First-principles data

DFT (r2SCAN) run on Ta2NiP [P21/m], (10-1) surface, ending in P over Ta finished: P surface-atom displacement along the outward normal, referenced to the slab center = 0.02 Å
DFT (r2SCAN) run on Al₅AuPtSr [Imm2], (100) surface, top layer Al5AuPtSr, then Al5AuPtSr finished: Al surface-atom displacement along the outward normal, referenced to the slab center = -0.04 Å, Au surface-atom displacement along the outward normal, referenced to the slab center = -0.07 Å, Sr surface-atom displacement along the outward normal, referenced to the slab center = 0.03 Å, Pt surface-atom displacement along the outward normal, referenced to the slab center = -0.14 Å
DFT (r2SCAN) run on GaGd₃O₆ [Cmc2₁], (110) surface, top layer O, then Gd, O and Ga finished: O surface-atom displacement along the outward normal, referenced to the slab center = -0.24 Å
DFT (r2SCAN) run on AlCoCe [C2/m], (20-1) surface, top layer Ce, then Al finished: Ce surface-atom displacement along the outward normal, referenced to the slab center = -0.03 Å
r2SCAN+rVV10 run on Ba₄RbSb₃O [I4/mcm], (112) surface, top layer half a layer of Rb₂O₂, then Ba finished: Rb surface-atom displacement along the outward normal, referenced to the slab center = -0.06 Å, O surface-atom displacement along the outward normal, referenced to the slab center = -0.56 Å
DFT (r2SCAN) run on CaCu5-type Co₅La, (10-11) surface, top layer half a layer of Co, then Co and LaCo₂ finished: Co surface-atom displacement along the outward normal, referenced to the slab center = -0.18 Å
DFT (r2SCAN) run on NaBC₄O₈ (sodium bis(oxalato)borate) [Cmcm], (001) surface, top layer O, then O and C finished: O surface-atom displacement along the outward normal, referenced to the slab center = -0.07 Å
DFT (r2SCAN) run on Y₆La₅Ca [C2/m], (10-1) surface, top layer Y6La5Ca, then Y6La5Ca finished: Y surface-atom displacement along the outward normal, referenced to the slab center = -0.19 Å, La surface-atom displacement along the outward normal, referenced to the slab center = 0.09 Å, Ca surface-atom displacement along the outward normal, referenced to the slab center = 0.17 Å
DFT (r2SCAN) run on GaTaO4 [C2/m], (001) surface, ending in O over O and GaO finished: O surface-atom displacement along the outward normal, referenced to the slab center = -0.07 Å
DFT (r2SCAN) run on Ga₄Cr [Im-3m], (110) surface, top layer half a layer of Ga, then CrGa₂ finished: Ga surface-atom displacement along the outward normal, referenced to the slab center = -0.20 Å
DFT (r2SCAN) run on CoZr₅Sb₃ [P6₃/mcm], (0001) surface, top layer half a layer of Zr₂Co, then Zr₃Sb₃ finished: Zr surface-atom displacement along the outward normal, referenced to the slab center = -0.13 Å, Co surface-atom displacement along the outward normal, referenced to the slab center = -0.38 Å
DFT (r2SCAN) run on A15 vanadium-gallium [Pm-3n], (100) surface, top layer half a layer of V, then V₂Ga finished: V surface-atom displacement along the outward normal, referenced to the slab center = -0.04 Å
DFT (r2SCAN) run on TaHfN [P4/nmm], (001) surface, top layer N, then Hf finished: N surface-atom displacement along the outward normal, referenced to the slab center = 0.02 Å
DFT (r2SCAN) run on Ga₄Pt₂Sc₃ [C2/m], (31-3) surface, top layer Ga4Pt2Sc3, then Ga4Pt2Sc3 finished: Ga surface-atom displacement along the outward normal, referenced to the slab center = 0.19 Å, Pt surface-atom displacement along the outward normal, referenced to the slab center = -0.16 Å
r2SCAN+rVV10 run on CaSb₂O₄ [C2/m], (60-1) surface, top layer half a layer of Sb, then O, O, O, half a layer of Sb, Ca, half a layer of Sb, O, O, O, O, O, half a layer of Sb and Ca finished: Sb surface-atom displacement along the outward normal, referenced to the slab center = 0.02 Å
r2SCAN+U run on orthorhombic holmium orthoferrite, (121) surface, top layer O, then 2 O, O and O finished: O surface-atom displacement along the outward normal, referenced to the slab center = -0.11 Å
DFT (r2SCAN) run on InSc₂Se [P6₃/mmc], (10-11) surface, top layer half a layer of Se, then In finished: Se surface-atom displacement along the outward normal, referenced to the slab center = 0.06 Å
DFT (r2SCAN) run on ScFe6Ge6 [P6/mmm], (10-11) surface, ending in half a plane of Sc over Ge finished: Sc surface-atom displacement along the outward normal, referenced to the slab center = -0.23 Å
DFT (r2SCAN) run on Mn₃Si (trimanganese silicide) [Pmmn], (100) surface, top layer Mn₃Si, then Mn₃Si finished: Si surface-atom displacement along the outward normal, referenced to the slab center = 0.03 Å
DFT (r2SCAN) run on InPS₄ [I-4], (100) surface, top layer S, then S and InP finished: S surface-atom displacement along the outward normal, referenced to the slab center = -0.11 Å
DFT (r2SCAN) run on V₅As₃ [I4/mcm], (101) surface, top layer V, then As finished: V surface-atom displacement along the outward normal, referenced to the slab center = -0.28 Å
r2SCAN+rVV10 run on NaCl-type tin telluride, (100) surface, top layer SnTe, then SnTe finished: Sn surface-atom displacement along the outward normal, referenced to the slab center = -0.16 Å, Te surface-atom displacement along the outward normal, referenced to the slab center = -0.05 Å
DFT (r2SCAN) run on Magnéli phase V₇O₁₃, (001) surface, top layer O, then V₂O, O and O finished: O surface-atom displacement along the outward normal, referenced to the slab center = 0.33 Å
DFT (r2SCAN) run on NiCo₂ [Cmcm], (100) surface, top layer half a layer of Ni, then Co finished: Ni surface-atom displacement along the outward normal, referenced to the slab center = -0.09 Å
r2SCAN+rVV10 run on stannite-type CdCu₂SiTe₄, (101) surface, top layer half a layer of Cd, then Te finished: Cd surface-atom displacement along the outward normal, referenced to the slab center = -1.63 Å
DFT (r2SCAN) run on SnS2 [Fd-3m], (210) surface, ending in 0.5 S (out of SnS2) over SnS1.5 (out of SnS2) and SnS2 finished: S surface-atom displacement along the outward normal, referenced to the slab center = 0.08 Å
r2SCAN+U run on CsVS₂O₈ [P-3], (10-10) surface, top layer O, then SO finished: O surface-atom displacement along the outward normal, referenced to the slab center = -1.14 Å
DFT (r2SCAN) run on Sc₄SeS₂ [R-3m], (10-17) surface, top layer Sc, then S finished: Sc surface-atom displacement along the outward normal, referenced to the slab center = -0.35 Å
DFT (r2SCAN) run on Sr13Si14O [C2/m], (010) surface, ending in Sr13Si14O over Sr13Si14O finished: O surface-atom displacement along the outward normal, referenced to the slab center = 0.03 Å
r2SCAN+rVV10 run on La5Si2Bi2 [Cmce], (110) surface, ending in half a plane of La over La and Si finished: La surface-atom displacement along the outward normal, referenced to the slab center = -0.04 Å
DFT (r2SCAN) run on HgCd4O5 [I4/m], (100) surface, ending in half a plane of HgO over CdO finished: Hg surface-atom displacement along the outward normal, referenced to the slab center = -0.02 Å, O surface-atom displacement along the outward normal, referenced to the slab center = -0.13 Å
DFT (r2SCAN) run on cubic double perovskite BiKRb₂F₆, (100) surface, top layer half a layer of Rb, then F finished: Rb surface-atom displacement along the outward normal, referenced to the slab center = -0.59 Å